With ωB97M-V/SMD//B3LYP-D4, we obtain for the first transition state in the aqueous oxidation of the Si-Sb bond of SiF3-SbH2 (a cluster model of antimony-doped silicon) by peracetic acid (3 further explicit waters, etchant at 1 mol/L, multistep oxidation; at this point: Si-O forms and H transfer) a Si-Sb Wiberg bond order (bond to the leaving group) of 0.95, a central Si atomic charge (IAO) of 1.60 e, a net atomic charge of the leaving Sb from IAO population analysis of 0.20 e and a bond order (Wiberg) of the nascent Si–O bond of 0.29.